DFT results

GGA-PBE run on AlScLa2O6 in P4/mmm finished: effective mass of electrons = 0.66 mₑ
optB88-vdW run on HgY in Pm-3m (remark: doubtful: the average over energy may be far from the value at the Fermi level itself, and can even change the other way) finished: electronic DOS in a window of about ±0.2 eV centered on the Fermi energy = 1.196 states/eV per atom
GGA-PBEsol run on half-Heusler ZnNiSb finished: volume per atom = 16.7 Å³/atom
rev-vdW-DF2 run on PbCu3O4 in Cm finished: volume per atom = 12.8 Å³/atom